First-principles data

Compound; Space group; Theory; Result
CsC6HO4Cl2·2H2O; P21/c; r²SCAN+rVV10; "principal component of the electric field gradient at the cesium site 4.81 ×10²¹ V/m²; EFG asymmetry (Cs) 0.57; modulus of the cesium nuclear quadrupole coupling e²Qq/h 0.399 MHz; maximum cesium nuclear quadrupole resonance (NQR) frequency 0.083 MHz"
HfScSe3; #12; r²SCAN; "closest Hf–Se contact distance 2.64 Å; closest Sc–Se contact distance 2.67 Å"
OsRa3O7; #127; r²SCAN; "in-plane (ab) hole effective mass 1.1 m₀; mh* along c 2.9 m₀"
Np3Li4Se8; #166; HSE06; computed E_gap 1.89 eV